amorphous HfO2 on amorphous In3GaZn2O8, In atom (bonded to 5 O at 2.04 to 2.34 Å; 2.2 Å from the defect's centre; 3.1 Å into the amorphous In3GaZn2O8 from the interface) at an O vacancy (charge +2; 4.0 Å into the amorphous In3GaZn2O8 from the interface) in a stack by HSE06 hybrid DFT (remark: one small model of the interface; atoms move off their sites; the defect has rebonded away from its first site) -> ground-state intrinsic atomic orbital charge q_IAO of In 1.20 e